CoPt2Ni (R-3m, rhombohedral) was studied in r2SCAN+rVV10, where its computed band-gap energy equals 0.00 eV.
A neutral Ge vacancy (V_Ge) (next to 3 Hf and 6 Rh) in HfRhGe (P31m, trigonal) (27-atom cell) was studied in DFT (r2SCAN), where its electronic density of states near the Fermi level (within about 0.4 eV) equals 0.541 states/eV per atom.